Simulation summary

Task: estimate the LAK on r2SCAN geometries result for an H atom (neighbours Ga at 1.57 Å (which has 3 O), Ga at 1.91 Å (4 O), Zn at 2.24 Å (3 O); nearest O at 2.47 and 2.57 Å; H at 2.18 Å) at an O vacancy holding two H (charge 0; as two H on metals; the missing O was bonded to 2 Ga and 1 Zn; nearest metals Ga at 1.7 Å, Zn at 1.8 Å, Ga at 2.1 Å, Ga at 3.0 Å and Ga at 3.3 Å) in gallium zinc oxide (amorphous, 2 Ga per 1 Zn) (remark: such values missed their lab check, which had only other elements; a learned potential made the glass).
Answer: ²H QCC (C_Q) 0.092 MHz and quadrupole asymmetry parameter η 0.04